Calculated properties

1. Sc<sub>7</sub>Mg (P-6m2, #187): r2SCAN+rVV10 enthalpy of mixing ΔH<sub>mix</sub> with respect to pure P63/mmc scandium and P63/mmc magnesium 28.30 meV atom⁻¹